Computed values

* Sr$_2$ScGaO$_5$ (Ima2): r2SCAN meta-GGA net moment 0.00 μB per atom
* orthorhombic Y2TiO5 (Pnma): HSE06 hybrid DFT net moment 0.00 μB per atom
* K$_2$SnO$_3$ (Pnma): r2SCAN meta-GGA net moment 0.00 μB per atom
* Al$_2$TiN$_3$ (P$\bar{3}$m1): r2SCAN meta-GGA net moment 0.00 μB per atom
* ZnSiBi$_2$ (I$\bar{4}$2d): HSE06+D3 net moment 0.00 μB per atom
* ScAlCO (P6$_3$mc): r2SCAN meta-GGA net moment 0.00 μB per atom
* NaGaTe2 (I-42d, #122): r2SCAN+rVV10 net moment 0.00 μB per atom
* InSiTe$_3$ (P$\bar{3}$1m): rev-vdW-DF2 net moment 0.00 μB per atom